Calculated properties

When Y2RhCu2 (space group C2/m) is calculated with DFT (r2SCAN), the states at the Fermi level per eV per atom of its element (Y 4d) is 0.66, the states at the Fermi level per eV per atom of its element (Rh 4d) is 0.31 and the states at the Fermi level per eV per atom of its element (Cu 3d) is 0.084.
When KNa2PSe4 (space group P-421c) is calculated with r2SCAN+SOC, the r2SCAN gap with the coupling is 1.67 eV.
We ran r2SCAN+rVV10 shifted to the HSE06 gap on NaClO2·3H2O (space group P-1) and found that its refractive index at 589 nm (nearly perpendicular to the ac plane) is 1.46, its refractive index at 589 nm (at 43° from c) is 1.50 and its refractive index at 589 nm (at 39° from a) is 1.62.
When YSc2Zn6 (space group P6/mmm) is calculated with DFT (r2SCAN), the interband ε2 (3 eV) is 7.2 and the interband ε2 (5 eV) is 11.